First-principles data

crystal & space group & system & theory & result & lab value \\
\hline
L12 MnNi3 & - & uniaxial strain ∥ [110]: +1% & LDA & electronic DOS in a window of about ±0.2 eV centered on the Fermi energy 1.069 states/eV per atom; average Fermi velocity 2.544 10⁵ m/s; spin polarization near the Fermi level 0.77 %; maximum spin magnetic moment on a single atom 3.402 Bohr magnetons & unstrained MnNi3 (Pm-3m): ordered moment 3.18 μB (powder, for Mn, ordered, W = 0.905, neutron diffraction) \\
ZnCo2Ga & Fm-3m & - & SOGGA & electronic DOS in a window of about ±0.2 eV centered on the Fermi energy 0.599 states/eV per atom; average Fermi velocity 3.544 10⁵ m/s & - \\